Crystal & Space group & Method & Remark & Formation energy from the elements [eV atom⁻¹] \\
\hline
Fe-Pt-Co compound Fe₂PtCo & Pmmm & PW91 & doubtful: it includes the strain energy of another functional's geometry & -0.1 \\
Ge3 Pb1 Si2 & C222₁ & rSCAN & doubtful: it includes the strain energy of another functional's geometry & 0.1 \\
ReTe₂ (rhenium ditelluride) & R3m & PET-OMat-S (machine-learned potential) & doubtful: it includes the strain energy of another functional's geometry & 0.2 \\
Sr2BiNbO6 & P4/mmm & optB86b-vdW & doubtful: it includes the strain energy of another functional's geometry & -2.4 \\
cesium copper gallium chloride (Cs₂CuGaCl₆) & Fm3̄m & SevenNet-0 (machine-learned potential) & - & -1.4 \\
C2 Si1 Zr1 & P6₃mc & DFT (PBEsol) & - & 0.0 \\
ruthenium platinum nickel silicide (Ru₂PtNiSi₄) & Pm & MACE-MPA-0 (machine-learned potential) & - & -0.6 \\
As1 B1 Ga1 N1 & P6̄m2 & MACE-MPA-0 (machine-learned potential) & doubtful: it includes the strain energy of another functional's geometry & 0.1 \\
platinum palladium silicide (Pt₄Pd₂Si₃) & Amm2 & DFT (PBE) & - & -0.6 \\
Al1 As1 P1 Sb1 & P3m1 & DFT (PBEsol) & - & 0.0 \\
ordered Mg₀.₅Cd₀.₅Se & R3m & DFT (PBE) & - & -0.9 \\
Ti-Cu-Al compound Ti₂CuAl & P4/mmm & DFT (PBEsol) & - & -0.3 \\